First-principles data

Compound; Symmetry; Case; Functional; Remark; Result
Ir3Mn; P-6m2; (11-20)-oriented surface, 4.0 Å film; r²SCAN; doubtful: it includes the strain energy of another functional's geometry; surface energy 3.02 J/m2
CsVMo2O8; P-3; Nb substituting for Mo, 1 in 6; r²SCAN0; -; "computed gap between filled and empty levels 0.974 eV; net spin moment of the cell 5 μB"
BeRbI3; C2/m; (001)-oriented surface, 18.0 Å film; HSE06; -; computed band gap 4.97 eV
AlZn2AgSe4; I-42m; Ni_Al, 1 in 5; r²SCAN+rVV10; -; "net spin moment of the cell 3 μB; largest spin moment on one atom 1.477 μB"
Pd4Sc3Mg2; P-3m1; (0001)-oriented surface, 8.7 Å film; r²SCAN; -; work function 2.79 eV
Zn2Ag2TeO6; C2/m; (010)-oriented surface, 9.2 Å film; HSE06; -; electron affinity 3.54 eV
In2AuSc3; P4/mmm; -; HSE06; doubtful: it includes the strain energy of another functional's geometry; energy of formation -0.62 eV/atom
TiSrBa5O8; Immm; -; HSE06; -; hole mass (harmonic mean over directions) 1.070 m_e
MgAl2O4 spinel; Fd-3m; Lu substituting for Mg, 1 in 8; r²SCAN; doubtful; "net spin moment of the cell 0.149 μB; largest spin moment on one atom 0.002 μB"
Mg2Pd2In3; C2/m; (100) surface, 9.1 Å film; MS1; doubtful: it includes the strain energy of another functional's geometry; surface energy 0.94 J/m2
Ga7InTe3Se5; P3m1; S_Se (site 3 of 5), 1 in 15; DD-RSH-CAM; -; "computed widest gap near the Fermi level 1.352 eV; computed gap between filled and empty levels 1.352 eV"
Ba2SrFeO6; I4/m; -; PBEsol; -; "lattice constant a 5.898 Å; lattice constant c 8.363 Å; density 5.870 g/cm³; mean distance to the nearest neighbour 2.090 Å; shortest distance between two atoms 1.831 Å"